Computed values

Compound & Space group & System & Functional & Remark & ⁸⁹Y hyperfine A-tensor eigenvalue of smallest magnitude [MHz] & Yttrium-89 principal hyperfine coupling of intermediate magnitude [MHz] & ⁸⁹Y principal hyperfine coupling constant (largest in magnitude) [MHz] \\
\hline
hafnium zirconate & Pc & substitutional Y impurity at the Zr site, polar orthorhombic phase, Hf and Zr in alternate (001) planes, charge +1, spin 1, about C1 symmetry, nucleus: Y with 8 O at 2.14 to 3.04 Å, part of the defect, 2.38 Å from the atom with the most spin & HSE06 hybrid DFT & a lower, rearranged state exists; the isotropic part lacks core polarization & 1.65 & 2.55 & 2.75 \\
bixbyite yttrium sesquioxide & - & vacancy-vacancy pair ($\mathrm{Va_{Y}}$–$\mathrm{Va_{O}}$), charge 0, spin 1/2, on the Y site with 6 O at a mean 2.28 Å, about C1 symmetry, nucleus: Y with 6 O at 2.12 to 2.39 Å, 2.39 Å from the atom with the most spin & HSE06 hybrid DFT & this charge is never the stable one; the isotropic part lacks core polarization & 4.85 & 5.07 & 5.73 \\